Computed values

clean Mo(110) surface, band of the antisymmetric Mo-N stretch of NH bonded to three Mo (the lower in wavenumber of 2 such; one mode per cell) at the reacting site after the step NH2* → NH* + H* (earlier: NH2 is adsorbed alone), A_cell = 1.1 nm²
functional: PBEsol
remark: the product may have lower forms
bond length averaged over the stretching bonds: 2.094 angstrom